C–O bond scission in CO* to give C* and O* on Mo(110) at a precoverage of 10.7 F/nm², surface cell area 1.12 nm² by harmonic transition-state theory on r2SCAN+rVV10//rev-vdW-DF2 (remark: the same calculation in rev-vdW-DF2 missed its lab check on clean surfaces' barriers; the layer has a lower arrangement that the search missed) => log10(k_rev/s⁻¹) at 300 °C, per site at unit coverages -13.9